{"formula": "a-Bi2O3-ZrO2-BaO (43.9 mol% Bi2O3 and 11.5 mol% BaO, balance ZrO2)", "xc": "r²SCAN+rVV10", "remark": "a learned potential made the glass; the cells have voids", "Cahill-Pohl minimum thermal conductivity at 300 K [W/(m K)]": 0.53, "Cahill-Pohl minimum thermal conductivity at high temperature [W/(m K)]": 0.55, "longitudinal speed of sound [km/s]": 3.16, "transverse speed of sound [km/s]": 1.74}
{"formula": "a-HfO2-TiO2 (39 mol% TiO2, balance HfO2)", "xc": "r²SCAN+rVV10", "remark": "a learned potential made the glass", "Cahill-Pohl minimum thermal conductivity at 300 K [W/(m K)]": 1.0, "Cahill-Pohl minimum thermal conductivity at high temperature [W/(m K)]": 1.1, "longitudinal speed of sound [km/s]": 5.23, "transverse speed of sound [km/s]": 2.73}
{"formula": "a-Ta2O5-HfO2 (48.1 mol% Ta2O5, balance HfO2)", "xc": "r²SCAN+rVV10", "remark": "a learned potential made the glass", "Cahill-Pohl minimum thermal conductivity at 300 K [W/(m K)]": 0.79, "Cahill-Pohl minimum thermal conductivity at high temperature [W/(m K)]": 0.85, "longitudinal speed of sound [km/s]": 4.18, "transverse speed of sound [km/s]": 2.25}
{"formula": "a-Ga0.39Sn0.32In0.29O1.66", "xc": "r²SCAN+rVV10", "remark": "a learned potential made the glass", "Cahill-Pohl minimum thermal conductivity at 300 K [W/(m K)]": 0.98, "Cahill-Pohl minimum thermal conductivity at high temperature [W/(m K)]": 1.1, "longitudinal speed of sound [km/s]": 5.29, "transverse speed of sound [km/s]": 2.71}